DFT results

1. Ta at the Σ11 (332)[1-10] symmetric tilt grain boundary in fcc Cu, 0.83 solute atoms per nm²: DFT (r2SCAN) (remark: this method missed its lab check) min. E_seg, E(most stable segregation site) − E(most stable site in bulk Cu) -0.42 eV
2. Zn diffusion along the Cu(111)/N-terminated WC-type TaN(0001) coincidence interface, periodic interface cell with 4:3 surface cells, 30° between the lattices, TaN strain -0.6% × -0.6%: RPBE (remark: the same calculation in r2SCAN missed its lab check; an idealized interface) segregation energy referenced to the solute's lowest-energy site in bulk Cu (negative values favor segregation) -0.06 eV
3. Zn diffusion along the coincidence interface of Cu(111) with C-terminated 3C-SiC(-1-1-1), periodic interface cell with 13:9 surface cells, 13.9° between the lattices, SiC strain -1.4% × -1.4%: RPBE (remark: the same calculation in r2SCAN missed its lab check; an idealized interface) segregation energy referenced to the solute's lowest-energy site in bulk Cu (negative values favor segregation) -0.07 eV
4. Ti diffusion along the coincidence interface of Cu(111) with N-terminated TiN(111), matched at 4:3 surface cells, rotated by 30°, TiN strained by -2.4% and -2.4%: DFT (r2SCAN) (remark: this method missed its lab check; an idealized interface) segregation energy referenced to the solute's lowest-energy site in bulk Cu (negative values favor segregation) -2.63 eV
5. Ag diffusion along the coincidence interface of Cu(111) with β-Si3N4(0001), matched at 9:1 surface cells, rotated by 0°, Si3N4 strained by -0.3% and -0.3%: RPBE (remark: the same calculation in r2SCAN missed its lab check; an idealized interface) segregation energy referenced to the solute's lowest-energy site in bulk Cu (negative values favor segregation) -0.25 eV
6. Al diffusion along the coincidence interface of Cu(111) with Al-terminated wurtzite AlN(0001), periodic interface cell with 13:9 surface cells, 13.9° between the lattices, AlN strain -2.2% × -2.2%: DFT (PBEsol) (remark: the same calculation in r2SCAN missed its lab check; an idealized interface) segregation energy referenced to the solute's lowest-energy site in bulk Cu (negative values favor segregation) 0.01 eV
7. diffusion of Al along the Cu(111)–W(110) coincidence boundary, 10:8 surface cells in registry, relative rotation 5.3°, tungsten strained by -0.3% and -2.3%: DFT (r2SCAN) (remark: this method missed its lab check; an idealized interface) segregation energy referenced to the solute's lowest-energy site in bulk Cu (negative values favor segregation) -0.20 eV